First-principles data

Calculations on CsTl3F4(301) surface in Pm, No. 6 with r²SCAN+rVV10 yield a surface energy γ of 0.27 J m⁻².
With r2SCAN, we obtain for the (110) surface of NaAgAu2Hf2O6 in C2/m a surface energy γ of 0.85 J m⁻².
With r2SCAN, we obtain for Li4Sc3Zr7Ir8Cu3Sn6Sb4(012) surface in Pm, No. 6 a surface energy γ of 1.73 J m⁻².
With r²SCAN+rVV10, we obtain for the (041) surface of TiSe5 in Cmcm a surface energy γ of 0.25 J m⁻².
Calculations on the (120) surface of AgCu2PS4 in Pmn21 with r2SCAN yield a surface energy γ of 0.22 J m⁻².
Calculations on the (100) surface of Ti2VO5 in Cmcm with r2SCAN yield a surface energy γ of 0.99 J m⁻².
With r2SCAN, we obtain for the (100) surface of Li2LaOs2O7 in Cmc21 a surface energy γ of 0.75 J m⁻².
With r2SCAN, we obtain for TlMgB5O10(100) surface in P21/c, No. 14 a surface energy γ of 0.99 J m⁻².
With r²SCAN+rVV10, we obtain for Ba2Pt3Ge3(20-21) surface in P63/mcm, No. 193 (remark: perhaps lowered by a distortion) a surface energy γ of 0.70 J m⁻².
With r2SCAN, we obtain for Ba3In2O6(100) surface in I4/mmm, No. 139 a surface energy γ of 0.82 J m⁻².
With r²SCAN+rVV10, we obtain for RbKCuVTe4(010) surface in P2/c, No. 13 a surface energy γ of 0.17 J m⁻².
With r²SCAN+rVV10, we obtain for LiPdIn2(111) surface in Fm-3m, No. 225 a surface energy γ of 0.95 J m⁻².
With r²SCAN+rVV10, we obtain for Nb3Au2(112) surface in I4/mmm, No. 139 a surface energy γ of 2.26 J m⁻².
Calculations on CuGa2Al2Sb3Te2(001) surface in I-4m2, No. 119 with r2SCAN (remark: may be polar) yield a surface energy γ of 0.90 J m⁻².
With r2SCAN, we obtain for the (010) surface of SrLaSiO3N in Pnma a surface energy γ of 0.99 J m⁻².
With r2SCAN, we obtain for the (10-14) surface of TiAl3 in R-3m a surface energy γ of 1.10 J m⁻².